{"formula": "Sb1 Sc5 Si2", "sg": "Fmmm, orthorhombic", "case": "Nb(Sc) defect (9-fold site), 1 in 20", "xc": "r2SCAN", "substitution energy [eV]": 0.68}
{"formula": "(010)-oriented Bi1 Ca1 O3 surface", "sg": "P2_1/c, monoclinic", "case": "6.0 Å film", "xc": "HSE06", "calculated smallest direct gap [eV]": 2.400}
{"formula": "(11-20)-oriented Mo1 N4 W1 Zn2 surface", "sg": "P-6m2, hexagonal", "case": "7.2 Å film", "xc": "r²SCAN+SOC", "remark": "doubtful: it includes the strain energy of another functional's geometry", "surface energy [J/m2]": 2.68}
{"formula": "RuFeIrSi", "sg": "F-43m", "xc": "HSE06", "net magnetic moment [μB/atom]": 1.22}
{"formula": "(001)-oriented Ge1 La1 Rh1 surface", "sg": "C2/m, monoclinic", "case": "10.4 Å film", "xc": "r²SCAN+SOC", "remark": "doubtful: it includes the strain energy of another functional's geometry", "surface energy [J/m2]": 0.86}
{"formula": "In7P4As2Sb", "sg": "Cm", "case": "Si substituting for P (site 3 of 4), 1 in 12", "xc": "HSE06", "calculated widest gap near the Fermi level [eV]": 0.207, "calculated gap between filled and empty levels [eV]": 0.000}
{"formula": "Cu2 Rb2 S4 Ti1", "sg": "P4_2/mcm, tetragonal", "case": "Sb(Ti) defect, 1 in 4", "xc": "r²SCAN+rVV10", "substitution energy [eV]": 6.05}
{"formula": "CaCoTeO6", "sg": "P312", "case": "neutral Li interstitial, 27-atom cell", "xc": "r2SCAN", "net spin moment of the cell [μB]": 2}